DFT results

Co$_2$PSi$_3$ (P$\bar{4}$m2); r²SCAN; average interband contribution to Im(ε) in the 800–2500 nm range 17
BaBi$_2$Sc (C2/m); r²SCAN+rVV10; average interband contribution to Im(ε) in the 800–2500 nm range 5.8